| Compound | Case | Theory | Remark | Result |
|---|---|---|---|---|
| clean Ru(0001) surface | reaction [C2H3O2]* + Ru(EtCp)2 → EtCp* + [C2H3O2]Ru(EtCp)* (Ru(EtCp)2 = bis(ethylcyclopentadienyl)ruthenium) at a full inhibitor layer of acetic acid (bound by AcOH → C2H3O2* + ½ H2; 7.6 per nm²), 1.57 nm² supercell | optB88-vdW//r2SCAN+rVV10 | not checked against measurements; from a constrained structure, not a true saddle; its electronic state is in doubt | ETS relative to the separated reactants 7.49 eV; ETS − EIS, with the adsorbed state as initial state (IS) 8.12 eV |
| a-TiO2 with a surface OH coverage of 4.1 per nm² | reaction [C5H5N]H* + HfCl4 → [C5H5N]HfCl3* + HCl at a full inhibitor layer of pyridine (bound by pyridine + H* → C5H6N*; 1.4 per nm²), 1.46 nm² supercell | rev-vdW-DF2//r2SCAN+rVV10 | not checked against measurements; a lower path may exist; an unconfirmed saddle; one patch of a glass that a learned potential made; the reference layer relaxed to a lower form | ETS relative to the separated reactants 0.18 eV; ETS − EIS, with the adsorbed state as initial state (IS) 1.50 eV |
| bare Mo(110) | reaction MoO2(acac)2 → C10H13MoO6* + H* (by C-H scission; MoO2(acac)2 = bis(acetylacetonato)dioxomolybdenum) at a full inhibitor layer of bis(dimethylamino)dimethylsilane (bound by SiMe2(NMe2)2 → SiC6H17N2* + ½ H2; 2.0 per nm²), 1.54 nm² cell | r2SCAN+rVV10 | not checked against measurements; the inhibitors move aside, over an unknown barrier | ETS relative to the separated reactants -0.18 eV; ΔETS, inhibited minus uninhibited surface, each at its best site 6.35 eV |
| porous organosilicate glass (SiCOH) with two methyl groups to three Si (modelled as Si27C18O45H54) | reaction Si-O + H2 → Si-H + H-O of one molecule with one Si-O bond, at one 1.64 Å bond picked for a low transition state and for a low product, with the attacked Si bonded to 3 O and 1 C, and the leaving O to 2 Si at an angle of 128° to the bond | r2SCAN+rVV10 | barely checked against measurements; the glass is a bond-switching model; probably about 0.2 eV too low, to judge by coupled cluster on molecules | barrier height ΔE‡ relative to the infinitely separated molecule and glass 2.49 eV; activation energy relative to the molecule's lowest-energy state next to the bond 2.42 eV |
| hydrogenated amorphous silicon carbonitride (SiCN:H) with 39% H (modelled as Si36N22C28H54) | reaction Si-CH3 + H2S → Si-SH + CH4 of one molecule with one Si-CH3 bond, mean over 3 typical bonds | rev-vdW-DF2 on r2SCAN+rVV10 geometries | barely checked against measurements; the glass is a bond-switching model; probably about 0.2 eV too low, to judge by coupled cluster on molecules | barrier height ΔE‡ relative to the infinitely separated molecule and glass 1.96 eV; activation energy relative to the molecule's lowest-energy state next to the bond 2.26 eV |
| amorphous Ta2O5 with 4.7 OH per nm² | reaction [C5H7O2]* + HfCl4 → Cl* + [C5H7O2]HfCl3* at a full inhibitor layer of acetylacetone (enol) (bound by Hacac + OH* → C5H7O2* + H2O; 3.1 per nm²), 1.27 nm² cell | r2SCAN+rVV10 | not checked against measurements; from a constrained structure, not a true saddle; one patch of a glass that a learned potential made; the slab has a lower form; the top may be a constrained point on the way into the layer | ETS relative to the separated reactants -0.69 eV |
| bare W(110) | reaction HfCp(NMe2)3 → C11H22HfN3* + H* (by C-H scission; HfCp(NMe2)3 = (cyclopentadienyl)tris(dimethylamido)hafnium) at a full inhibitor layer of butanethiol (bound by BuSH → C4H9* + S* + ½ H2; 2.7 per nm²), 1.48 nm² cell | rev-vdW-DF2//r2SCAN+rVV10 | not checked against measurements; an unconfirmed saddle; the inhibitors move aside, over an unknown barrier | ETS relative to the separated reactants 0.77 eV; ETS − EIS, with the adsorbed state as initial state (IS) 1.58 eV; ΔETS, inhibited minus uninhibited surface, each at its best site 3.44 eV |
| silicon-rich amorphous SiN:H network in which H makes up 13% of the atoms (Si52N56H16 cell) | reaction Si-N + H2O → Si-OH + H-N of one molecule with one Si-N bond, arithmetic mean across 3 typical bonds | r2SCAN+rVV10 | barely checked against measurements; the glass is a bond-switching model; probably about 0.2 eV too low, to judge by coupled cluster on molecules; many such bonds gave no path; at some sites the attacked bond doesn't fully break | barrier height ΔE‡ relative to the infinitely separated molecule and glass 1.31 eV |